{"formula": "gas-phase dissociation MoCl4(NCMe)2⁻ → MoCl3(NCMe)2⁻ (as loosely held pieces) + Cl", "case": "NCMe: acetonitrile", "xc": "ωB97M-V//ωB97X-D3(BJ)", "remark": "not checked against measurements", "fragmentation energy at 0 K [eV]": 3.68}
{"formula": "gas-phase dissociation VO(OiPr)2⁺ → VO(OiPr) + OiPr⁺ (rearranged)", "xc": "ωB97M-V//ωB97X-D3(BJ)", "remark": "not checked against measurements", "fragmentation energy at 0 K [eV]": 1.82}
{"formula": "gas-phase dissociation BH(NEt2)⁺ → B(NEt2) + H⁺", "xc": "ωB97M-V//ωB97X-D3(BJ)", "remark": "not checked against measurements", "fragmentation energy at 0 K [eV]": 10.38}
{"formula": "F loss from MoF2(OH)⁺ to give MoF(OH)⁺ in the gas phase", "xc": "ωB97M-V//ωB97X-D3(BJ)", "remark": "not checked against measurements", "fragmentation energy at 0 K [eV]": 4.69}
{"formula": "gas-phase dissociation InMeEt⁺ → InMe + C2H5⁺", "xc": "ωB97M-V//ωB97X-D3(BJ)", "remark": "not checked against measurements", "fragmentation energy at 0 K [eV]": 3.14}
{"formula": "unimolecular decomposition NiF2⁻ → F⁻ + NiF in vacuum", "xc": "ωB97M-V//ωB97X-D3(BJ)", "remark": "not checked against measurements", "fragmentation energy at 0 K [eV]": 3.90}
{"formula": "gas-phase dissociation TaCl4(OtBu)⁻ → TaCl4⁻ + OtBu", "xc": "ωB97M-V//ωB97X-D3(BJ)", "remark": "not checked against measurements; a ground state's spin is unsure", "fragmentation energy at 0 K [eV]": 4.46}
{"formula": "gas-phase dissociation SrCp⁺ → Sr⁺ + Cp", "xc": "ωB97M-V//ωB97X-D3(BJ)", "remark": "not checked against measurements", "fragmentation energy at 0 K [eV]": 3.85}